1. InSTeY (R3m): PET-MAD-S 1.6 (machine-learned potential) lowest optical phonon at the zone centre (negative if imaginary) 57.35 cm⁻¹, mean lattice thermal conductivity at 300 K 1.501 W/(m K), lattice thermal conductivity across the c axis at 300 K 1.791 W/(m K), lattice thermal conductivity along the c axis at 300 K 0.920 W/(m K), mean lattice thermal conductivity at 300 K with a single isotope of each element 1.510 W/(m K)